We ran r²SCAN+D3(BJ) on monoclinic VSSe [Cm, #8] (NSP calculation) and found that its DOS within ~0.4 eV of EF is 0.698 states/eV per atom and its energy relative to the ferromagnetically initialized configuration is 130.9 meV per V atom.
We ran PET-OMAD-S (machine-learned potential) on tetragonal zirconium digermanide (ZrGe2) [I4/mmm, #139] and found that its E − E(P6222) is 170.7 meV/atom.
When orthorhombic FePtB2 [Amm2, #38] (in the FeCoB2 lattice) is calculated with r²SCAN+rVV10, the total magnetic moment per atom is 0.28 μ_B/atom.
When tetragonal Sc3AuIn2 [P4/mmm, #123] is calculated with MACE-MPA-0 (machine-learned potential), the compression modulus is 63 GPa.
We ran r2SCAN on monoclinic Sc4SSe5 [C2/m, #12] (+2.4% uniaxial strain parallel to [100]) and found that its maximum first-shell bond length around scandium is 2.877 angstrom and its average transverse strain is -0.619 %.
We ran r²SCAN+D3(BJ) on W2SSe3 [Cm] and found that its volume per atom is 19.9 Å^3/atom.
When HfZrTiS3Se3 [Cm] is calculated with HSE06+D3(BJ), the absorption edge at α = 10 μm⁻¹ is 1.692 eV, the R(589 nm) is 39.23 %, the real refractive index (589 nm) is 4.136, the k (589 nm) is 0.919, the real refractive index (193 nm) is 2.199 and the k (193 nm) is 1.736.
When CaMg5ZnCu [C2/c] is calculated with PBEsol, the DOS within ~0.4 eV of EF is 0.463 states/eV per atom and the total-energy difference E − E(ordered Imm2) is 1.809 meV/atom.